Q: What does GGA-PBEsol give for ScZn2Ga2 (space group I4/mmm)?
A: The volume is 16 Å³ per atom.

Q: What does GGA-PBEsol give for BaCaZnP2 (space group Cmc2_1)?
A: The volume is 24 Å³ per atom.